First-principles data

MACE-MPA-0 (machine-learned potential) gives Al<sub>5</sub>PdCo<sub>4</sub> in P4/mmm, no. 123 a bulk modulus B<sub>0</sub> of 183 GPa.
GGA-PBEsol gives Sc<sub>3</sub>NO<sub>3</sub> in P2<sub>1</sub>/m, no. 11 a bulk modulus B<sub>0</sub> of 186 GPa.
MACE-MPA-0 (machine-learned potential) gives Ta6NbCo6 in R-3m a bulk modulus B<sub>0</sub> of 231 GPa.
GGA-PBEsol gives Ga<sub>2</sub>CuAu<sub>4</sub>Sr in R-3m, no. 166 a bulk modulus B<sub>0</sub> of 84 GPa.
r²SCAN gives ordered Rb<sub>0.5</sub>Na<sub>0.5</sub>PbSb in Cm, no. 8 a bulk modulus B<sub>0</sub> of 21 GPa.
GGA-PBEsol gives Fe<sub>4</sub>Mn<sub>3</sub> in I4/mmm, no. 139 a bulk modulus B<sub>0</sub> of 243 GPa.
GGA-PBEsol predicts that ordered BeSn<sub>0.5</sub>Si<sub>0.5</sub>SbAs in P1, no. 1 has a bulk modulus B<sub>0</sub> of 64 GPa.
PET-OMAD-S (machine-learned potential) gives ordered Hg<sub>0.2</sub>Zn<sub>0.1</sub>Cd<sub>0.7</sub>S<sub>0.4</sub>Se<sub>0.6</sub> in Cm, no. 8 a bulk modulus B<sub>0</sub> of 55 GPa.
GGA-PBEsol predicts that Pt<sub>3</sub>Al<sub>3</sub>Nb<sub>2</sub> in Pmmn, no. 59 has a bulk modulus B<sub>0</sub> of 187 GPa.
PET-MAD-S 1.6 (machine-learned potential) gives Hg3ZnSe4 in I-42m a bulk modulus B<sub>0</sub> of 50 GPa.
r²SCAN predicts that A15 Nb<sub>3</sub>Te has a bulk modulus B<sub>0</sub> of 176 GPa.
HSE predicts that CrTa<sub>3</sub> in P4/mmm, no. 123 has a bulk modulus B<sub>0</sub> of 213 GPa.
PET-OMat-S (machine-learned potential) gives ordered Mo<sub>0.5</sub>W<sub>0.5</sub>PO<sub>4</sub>F in P-1, no. 2 a bulk modulus B<sub>0</sub> of 54 GPa.
PET-MAD-S 1.6 (machine-learned potential) gives ordered CdS<sub>0.2</sub>Te<sub>0.6</sub>Se<sub>0.2</sub> in Cm, no. 8 a bulk modulus B<sub>0</sub> of 49 GPa.
GGA-PBEsol predicts that wurtzite indium antimonide has a bulk modulus B<sub>0</sub> of 43 GPa. In the lab, InSb (phase not stated) shows a bulk modulus of 47.9 GPa (77.6 K, from single-crystal elastic constants).
MACE-MPA-0 (machine-learned potential) gives Hf3Ta4TiSi4 in Amm2 a bulk modulus B<sub>0</sub> of 180 GPa.
GGA-PBEsol gives Zr<sub>2</sub>NaAsTe<sub>2</sub> in R-3m, no. 166 a bulk modulus B<sub>0</sub> of 57 GPa.
SevenNet-0 (machine-learned potential) predicts that Co<sub>2</sub>WTi<sub>3</sub> in P4/mmm, no. 123 has a bulk modulus B<sub>0</sub> of 176 GPa.
GGA-PBEsol gives AgRh<sub>2</sub>Y<sub>3</sub> in P4/mmm, no. 123 a bulk modulus B<sub>0</sub> of 99 GPa.
GGA-PBEsol predicts that Al<sub>4</sub>GaCu<sub>7</sub> in P-1, no. 2 has a bulk modulus B<sub>0</sub> of 136 GPa.
SevenNet-l3i5 (machine-learned potential) gives Y4PdCu2Zn in R-3m a bulk modulus B<sub>0</sub> of 70 GPa.
PET-OMAD-S (machine-learned potential) predicts that In3Al2P4Sb in R3m has a bulk modulus B<sub>0</sub> of 63 GPa.
r²SCAN predicts that NiCo<sub>2</sub>W<sub>3</sub>Ti<sub>6</sub> in Cmmm, no. 65 (remark: doubtful: the cells may be in different spin or electronic states, so their differences needn't come from the stated change) has a bulk modulus B<sub>0</sub> of 190 GPa.
GGA-PBEsol gives Rb2PdF3Cl in Amm2 a bulk modulus B<sub>0</sub> of 18 GPa.